Formula	Symmetry	Theory	Remark	ΔHf [eV/atom]
InAlNSb	P3m1	PBEsol	-	0.0
ordered Hf0.5Ti0.5Si	Pmc2_1	PBEsol	-	-0.9
SnWS4	Imma	r2SCAN	doubtful: it includes the strain energy of another functional's geometry	-0.5
CuAlO2	P3m1	r2SCAN	doubtful: it includes the strain energy of another functional's geometry	-1.8
Sc2TlBi3	P-6m2	PBE	-	-0.3
SrFeNO2	P4/mmm	r2SCAN	doubtful: it includes the strain energy of another functional's geometry	-1.4
HfMoTiN3	Imm2	PBEsol	-	-1.4
BaSr2Cr6O12	P-6	PBE+U	-	-2.5